Computed values

am-InGaZnO<sub>4</sub>, H atom (neighbours In at 1.87 Å (which has 5 O), In at 2.09 Å (4 O); nearest O at 2.65 and 2.73 Å) at an O vacancy holding one H (charge 0; as H on metal; the missing O was bonded to 1 In, 1 Ga and 1 Zn; nearest metals In at 1.9 Å, Zn at 2.0 Å, Ga at 2.3 Å, In at 2.8 Å and In at 3.5 Å) / LAK on r2SCAN geometries (remark: a learned potential made the glass; it may ionize in a larger cell; this form is never the stable one in HSE06) / s contribution to the local spin moment in the PAW sphere: 0.028 electrons